Calculated properties

rutile titania (space group P42/mnm, no. 136), complex formed by titanium-site magnesium and titanium-site magnesium by HSE (remark: sensitive to the host's soft mode; the host may rearrange around Mg_Ti–Mg_Ti(0)) → binding energy Eb for Fermi level at the host's own trapped hole's level (energy released on pairing) 0.93 eV, binding energy Eb for neutral pair from neutral constituents (energy released on pairing) 0.93 eV
tellurium(IV) oxide (TeO2) (space group C2/c, no. 15), (100) slab, top layer O, then Te, from the bulk band edges by HSE → electron affinity (EA) 3.8 eV
platinum tin selenide (PtSnSe) (space group Pca21, no. 29), vacancy on the selenium sublattice, defect formation energy minimized over growth conditions by r2SCAN with HSE06 band edges (remark: further charges may be stable) → formation energy with the Fermi level at midgap 1.99 eV
lead zirconium oxide (PbZrO3) (space group Cm, no. 8), (010) slab, top layer Pb2O2, then O, from the bulk band edges by HSE → ionization energy 5.8 eV
monostrontium ruthenate (SrRuO3) (space group Pnma, no. 62), isolated W solute atom by r²SCAN (remark: it replaces Ru; with a chemical potential of -1.27 eV for the replaced atom) → heat of solution ΔH_sol from the pure element -5.75 eV
OPYZn (space group R-3m, no. 166), antisite phosphorus on the oxygen sublattice, defect formation energy minimized over growth conditions by r2SCAN with HSE06 band edges → E_form at the VBM (q = +1) 3.58 eV, E_form at the VBM (q = 0) 3.12 eV, E_form at the VBM (q = -1) 3.14 eV
calcium gallium nitride (CaGaN) (space group P4/nmm, no. 129), (110) slab, top layer CaGaN, then CaGaN by r²SCAN → mean in-plane tensile surface stress 1.4 N/m
GeS2Tl (space group Pnma, no. 62), sulfur-site nitrogen, on the 8d position, fractional coordinates 0.16, 0.5, 0.65 by r2SCAN+rVV10 with HSE06 band edges → no. of unpaired electrons for defect charge +1 0.00, no. of unpaired electrons for defect charge 0 1, no. of unpaired electrons for defect charge -1 0.00
SiC (space group P3m1), neutral Si vacancy, site 1b at 1/3 2/3 0.2, Si-rich by r²SCAN → formation energy before relaxation 8.37 eV, variation of the total magnetic moment 0.0 μB
D03 triiron aluminide, neutral vacancy on the aluminum sublattice, Al-rich regime by r²SCAN → defect formation enthalpy ΔHf 0.9 eV
chalcopyrite silver gallium ditelluride, vacancy on the tellurium sublattice by DD-RSH-CAM → FWHM at 300 K of the luminescence from hole capture by a centre of charge -1 0.23 eV
monoclinic HfO2 (space group P21/c), La on Hf's site next to a vacancy of O by HSE → binding energy Eb for (La_Hf–V_O)•• formed from La_Hf× + V_O•• (energy released on pairing) 0.70 eV, binding energy Eb for (La_Hf–V_O)• formed from La_Hf′ + V_O•• (energy released on pairing) 1.27 eV, binding energy Eb for (La_Hf–V_O)× formed from La_Hf′ + V_O• (energy released on pairing) 0.97 eV, binding energy Eb for (La_Hf–V_O)′ formed from La_Hf′ + V_O× (energy released on pairing) 0.40 eV, binding energy Eb for (La_Hf–V_O)′′ formed from La_Hf′ + V_O′ (energy released on pairing) 0.22 eV